Calculated properties

[PBEsol] Al₄NiPt₃ (#123), v_Pt (q = 0) center (8-fold site), 32 atoms per supercell: density of states within about 0.4 eV of the Fermi level = 0.379 states/eV per atom
[optPBE-vdW] GePd₂ (#157), In_Pd center (11-fold site), 1 of 18 replaced: density of states within about 0.4 eV of the Fermi level = 0.227 states/eV per atom
[PBEsol] AuZnZr₂ (#139): density of states within about 0.4 eV of the Fermi level = 0.912 states/eV per atom
[SG4] Cu₂Hf₃Ru (#123), Ru_Cu (q = 0) center, 24 atoms per supercell: density of states within about 0.4 eV of the Fermi level = 0.730 states/eV per atom
[HISS] MgSnIn4Se8 (R3m), neutral In vacancy (6-fold site), 28-atom cell: density of states within about 0.4 eV of the Fermi level = 0.109 states/eV per atom
[r²SCAN] CGe₃Si₇Sn (#8): density of states within about 0.4 eV of the Fermi level = 0.107 states/eV per atom
[PBEsol+SOC] TaPd9Sb2 (P4/mmm), Zn substituting for Pd (site 1 of 4), 5.56% Zn: density of states within about 0.4 eV of the Fermi level = 0.663 states/eV per atom
[HSE06] Mg3IrAu2 (P4/mmm), Zn substituting for Mg (next to 4 Au, 4 Ir and 6 Mg), 1 in 12: density of states within about 0.4 eV of the Fermi level = 0.226 states/eV per atom
[r²SCAN] Cu₈In₃Sn (#8), v_Cu (q = 0) center (site 4 of 4), 36 atoms per supercell: density of states within about 0.4 eV of the Fermi level = 0.236 states/eV per atom
[r²SCAN] Zr2RuGe2 (P4/mbm), neutral H interstitial, 30-atom cell: density of states within about 0.4 eV of the Fermi level = 0.334 states/eV per atom
[WC] AlPt₃Sc₂ (#166), Hf_Sc center, Hf doping level: 25%: density of states within about 0.4 eV of the Fermi level = 0.615 states/eV per atom
[HSEsol] GeNi₂ (#194), Cr_Ge center, Cr doping level: 25% (remark: doubtful: the cells may be in different spin or electronic states, so their differences needn't come from the stated change): density of states within about 0.4 eV of the Fermi level = 0.382 states/eV per atom, net spin moment of the cell = 4.696 μB
[r²SCAN] AsNb₇P₇Ta (#3), v_Nb (q = 0) center (site 3 of 5), 32 atoms per supercell: density of states within about 0.4 eV of the Fermi level = 0.392 states/eV per atom
[LDA] Ti2C (I41/amd), V substituting for Ti, 1 in 16: density of states within about 0.4 eV of the Fermi level = 0.571 states/eV per atom
[HSE06] YZn₄Zr (#216), v_Zn (q = 0) center, 24 atoms per supercell: density of states within about 0.4 eV of the Fermi level = 0.748 states/eV per atom
[LDA] PtSe (Fm-3m): density of states within about 0.4 eV of the Fermi level = 0.525 states/eV per atom